Calculated properties

compound	space group	case	theory	volume [Å³ per atom]
rock-salt SnAs	Fm-3m	at 1 GPa	DFT (PBEsol)	23.0
BaSrIrGa	No. 160	-	DFT (PBEsol)	33.5